crystal; space group; case; theory; result
ScZnRhO4; Imma, orthorhombic; (100) in-plane biaxial strain of +1.5%; HISS; computed bandgap 3.66 eV
Pd5Si; R32, rhombohedral; -; DFT-r2SCAN; lowest q = 0 optical phonon frequency ν_opt (minus sign if imaginary) -32.10 cm⁻¹
Cu2Ge2STe3; R3m, rhombohedral; -; r²SCAN+rVV10; average volume per atom 21.1 Å3/atom
BaCaW2O8; I-4, tetragonal; -; AM05; computed bandgap 4.17 eV